Computed values

When DyMgCo3Ni in R3m, No. 160 is calculated with r²SCAN (remark: 4f moments left out), the largest atomic moment is 1.65 μB, the magnetisation is 0.57 T, the size of the spin polarisation at Fermi level is 63 % and the lead of parallel spins over the best other order is 6 meV per magnetic atom. When LaFeGe3 in I4mm is calculated with r²SCAN, the largest atomic moment is 1.69 μB, the magnetisation is 0.14 T, the size of the spin polarisation at Fermi level is 7 % and the lead of parallel spins over the best other order is 49 meV per magnetic atom. We ran r²SCAN on Lu3Y2Pt2Pb in I-42m, No. 121 (remark: the magnetic order is undecided) and found that its largest atomic moment is 0.04 μB, its magnetisation is 0.02 T and its size of the spin polarisation at Fermi level is 14 %. When LaThSiI in P3m1, No. 156 is calculated with r²SCAN (remark: the magnetic order is undecided), the largest atomic moment is 0.06 μB, the magnetisation is 0.00 T, the size of the spin polarisation at Fermi level is 15 % and the lead of parallel spins over the best other order is 1 meV per magnetic atom. We ran r²SCAN on Zr5Ga2Si in I4/mcm, No. 140 and found that its largest atomic moment is 0.56 μB, its magnetisation is 0.25 T, its size of the spin polarisation at Fermi level is 35 % and its lead of parallel spins over the best other order is 13 meV per magnetic atom. When CeCoSi in P4/nmm, No. 129 is calculated with PBE, the largest atomic moment is 0.63 μB, the magnetisation is 0.26 T, the size of the spin polarisation at Fermi level is 88 % and the lead of parallel spins over the best other order is 1 meV per magnetic atom. We ran r2SCAN+rVV10 on Hf2Pb in P4/nmm, No. 129 and found that its largest atomic moment is 0.13 μB, its magnetisation is 0.06 T, its size of the spin polarisation at Fermi level is 5 % and its lead of parallel spins over the best other order is 3 meV per magnetic atom. We ran r²SCAN on PaCoSi3 in I4mm and found that its largest atomic moment is 0.15 μB, its magnetisation is 0.03 T and its size of the spin polarisation at Fermi level is 1 %. We ran r²SCAN on GdScPd in P-62m, No. 189 and found that its largest atomic moment is 7.20 μB, its magnetisation is 1.35 T, its size of the spin polarisation at Fermi level is 28 % and its lead of parallel spins over the best other order is 26 meV per magnetic atom. When Ni4Sb in C2/m, No. 12 is calculated with r²SCAN (remark: the magnetic order is undecided), the largest atomic moment is 0.36 μB, the magnetisation is 0.11 T, the size of the spin polarisation at Fermi level is 35 % and the lead of parallel spins over the best other order is -0.1 meV per magnetic atom. We ran r2SCAN+rVV10 on YbUO4 in R-3m, No. 166 and found that its largest atomic moment is 0.77 μB, its magnetisation is 0.00 T and its size of the spin polarisation at Fermi level is 100 %. We ran r²SCAN on CeCo4In in R3m, No. 160 (remark: the magnetic order is undecided) and found that its largest atomic moment is 1.81 μB, its magnetisation is 0.00 T and its size of the spin polarisation at Fermi level is 0.0 %.